Crystal; Space group; Case; Theory; Remark; Result
gaseous TeCl2; -; name: tellurium dichloride; ωB97X-D3(BJ); -; "harmonic wavenumber of normal mode 1 of 3 in order of increasing frequency 134 cm-1; harmonic wavenumber of normal mode 2 of 3 in order of increasing frequency 391 cm-1; harmonic wavenumber of normal mode 3 of 3 in order of increasing frequency 408 cm-1"
4H-carborundum; -; H–vacancy defect pair (H_{i}–V_{Si}), 4H polytype, charge -2, C1 but nearly Cs symmetry, local vibrational mode: the 3rd highest of 3, a bend or wag of H across its bond to C; r2SCAN meta-GGA; may lie within the host's longitudinal optical band; "harmonic frequency 1001 cm-1; harmonic wavenumber for ¹²C → ¹³C isotopic substitution at a site 1.10 Å from the H atom of the defect 991 cm-1"
elemental silicon; -; O interstitial, charge 0, C2 symmetry, local vibrational mode: the 2nd highest of 2, mostly of atoms other than the defect's O; r2SCAN meta-GGA; -; "harmonic frequency 622 cm-1; vibrational wavenumber in the harmonic approximation using a cell with 64 sites and a single k point 628 cm-1"
clean GaN(10-10); -; band of the Ga-O stretch of OH bonded to Ga (one mode per cell) at the reacting site after the step H2O(g) → OH* + H* (at two bonded surface atoms (bare Ga and bare N)), in-plane cell area of 1.3 nm²; GGA-PBEsol; the product may have lower forms; harmonic vibrational frequency 646 cm-1
monoclinic ZrO2; P21/c; Mg on Zr's site next to interstitial H, charge -1, C1 symmetry, local vibrational mode: the 2nd highest of 2, a bend or wag of H across its bond to O; RPBE at r2SCAN's lattice; -; harmonic frequency 1133 cm-1
β-Si3N4(0001) with 6.0 NH2 and 6.0 NH per nm²; -; loss peak (mostly the bend of NH bonded to two Si) in the infrared difference spectrum (after less before, reacting groups only, field normal to the surface, 20 cm-1 line width) of the step N-H* + SiH3(NiPr2) → N-SiH3* + HNiPr2, 1.5 nm² cell; r2SCAN+rVV10; "such values missed their lab check in r2SCAN+rVV10; the product may have lower forms"; harmonic vibrational frequency 1227 cm-1
α-aluminum(III) oxide; R-3c; H–Si defect pair (H_{i}–Si_{Al}), charge 0, C1 symmetry, local vibrational mode: the 3rd highest of 3, a bend or wag of H across its bond to Si; RPBE at r2SCAN's lattice; the structure may be metastable in r2SCAN; harmonic frequency 1197 cm-1
α-cristobalite SiO2(101) surface with 4.9 single silanol groups per nm²; -; band of the antisymmetric Ga-C stretch of CH3 bonded to Ga (one mode per cell) at the reacting site after the step O-H* + GaMe3 → O-GaMe2* + CH4, in-plane cell area of 1.6 nm²; r2SCAN+rVV10; "such values missed their lab check in r2SCAN+rVV10; the product may have lower forms"; "harmonic vibrational frequency 614 cm-1; harmonic frequency with H replaced by D 565 cm-1"
baddeleyite-type hafnium(IV) oxide; -; O–Si defect pair (O_{i}–Si_{Hf}), charge 0, at a 4-fold site of O, C1 symmetry, local vibrational mode: the 2nd highest of 2, mainly a stretch of O-Si; HSE06 at r2SCAN's lattice; "its lab check passed, but had no case like this; may lie within the host's longitudinal optical band"; harmonic frequency 851 cm-1
Ru(0001) (clean); -; "band of the twist of NH2 bonded to N and Ru (mixed with the rock of NH2 bonded to N and Ru; one mode per cell) at the reacting site after the step N2H4 → NHNH2* + H* (N2H4 dissociates at a bond to H), in-plane cell area of 1.0 nm²"; rev-vdW-DF2; "such values missed their lab check in r2SCAN+rVV10; the product may have lower forms"; harmonic vibrational frequency 1183 cm-1
clean Si0.75Ge0.25(001)-2×1; -; band of the bend of SiH bonded to Ge and two Si (2 modes per cell) at the reacting site after the step SiH2Cl2(g) → SiHCl2* + H* (at the two atoms of one dimer (bare Si and bare Si)), 2.4 nm² cell; GGA-PBEsol; the product may have lower forms; harmonic band position averaged over modes with intensities as weights 578 cm-1
NH2/H-terminated AlN(10-10) (one NH2 on each surface Al, one H on each surface N); -; "band of the antisymmetric C-H stretch of CH3 bonded to N (the higher in wavenumber of 2 such; 3 modes per cell) at the reacting site after the step N-H* + Hf(NMe2)4 → N-Hf(NMe2)3* + HNMe2, in-plane cell area of 0.9 nm²"; rev-vdW-DF2; the product may have lower forms; harmonic band position averaged over modes with intensities as weights 2957 cm-1
germanium (100)-(2×1) surface with one OH group and one hydrogen atom per dimer and the groups lined up on one side of the row; -; "band of the rock of CH3 bonded to N (mixed with the antisymmetric deformation of CH3 bonded to N; the highest in wavenumber of 3 such; 3 modes per cell) at the reacting site after the step O-H* + Hf(NMe2)4 → O-Hf(NMe2)3* + HNMe2, in-plane cell area of 1.3 nm²"; GGA-PBEsol; the product may have lower forms; harmonic band position averaged over modes with intensities as weights 1230 cm-1
gaseous RhH3⁺; -; doublet, rearranged, cation of: rhodium trihydride; ωB97X-D3(BJ); -; "harmonic wavenumber of normal mode 1 of 6 in order of increasing frequency 200 cm-1; harmonic wavenumber of normal mode 2 of 6 in order of increasing frequency 788 cm-1; harmonic wavenumber of normal mode 3 of 6 in order of increasing frequency 1087 cm-1; harmonic wavenumber of normal mode 4 of 6 in order of increasing frequency 1756 cm-1; harmonic wavenumber of normal mode 5 of 6 in order of increasing frequency 2323 cm-1; harmonic wavenumber of normal mode 6 of 6 in order of increasing frequency 3050 cm-1"